First-principles data

Q: What does ωB97M(2)//PBE0-D3(BJ) give for the gas-phase reaction BMe2(dmae) → BMe2 + dmae (dmae: 2-dimethylaminoethoxo) (remark: not checked against measurements)?
A: The bond dissociation enthalpy, ΔH_298 is 590.9 kJ mol⁻¹.

Q: What does ωB97M(2)//PBE0-D3(BJ) give for the gas-phase reaction TiCl3(NC4H8) → TiCl3 + NC4H8 (NC4H8: pyrrolidino) (remark: not checked against measurements)?
A: The bond dissociation enthalpy, ΔH_298 is 315.9 kJ mol⁻¹.

Task: estimate the CCSD(T)//PBE0-D3(BJ) result for the gas-phase reaction Fe(C2H4)(CO)4 → Fe(C2H4)(CO)3 + CO (remark: a ground state's spin is unsure; a large T1 diagnostic).
Answer: bond dissociation enthalpy, ΔH_298 171.1 kJ mol⁻¹

Q: What does r²SCAN-D4//PBE0-D3(BJ) give for the gas-phase reaction AuMe3(vtms) → AuMe3 + SiMe3(vinyl) (vtms: vinyltrimethylsilane) (remark: this method missed its lab check)?
A: The bond dissociation enthalpy, ΔH_298 is 88.4 kJ mol⁻¹.

Q: What does PBE0-D3(BJ) give for the gas-phase reaction Fe(dmbd)(CO)3 → Fe(CO)3 + dmbd (dmbd: 2,3-dimethylbutadiene) (remark: not checked against measurements)?
A: The bond dissociation enthalpy, ΔH_298 is 233.7 kJ mol⁻¹ and the ΔS(298 K, 1 bar) for the reaction is 222 J/(mol K).

Q: What does CCSD(T)//PBE0-D3(BJ) give for the gas-phase reaction Ru(allyl)2(CO)2 → Ru(allyl)2(CO) + CO?
A: The bond dissociation enthalpy, ΔH_298 is 154.4 kJ mol⁻¹.

Q: What does r²SCAN-D4//PBE0-D3(BJ) give for the gas-phase reaction SnMe3(NiPr2) → SnMe3 + NiPr2 (remark: not checked against measurements)?
A: The bond dissociation enthalpy, ΔH_298 is 228.4 kJ mol⁻¹.

Task: estimate the PBE0-D3(BJ) result for the gas-phase reaction RhCp(CO)(thf) → RhCp(thf) + CO (thf: tetrahydrofuran) (remark: not checked against measurements).
Answer: bond dissociation enthalpy, ΔH_298 218.0 kJ mol⁻¹ and ΔS(298 K, 1 bar) for the reaction 167 J/(mol K)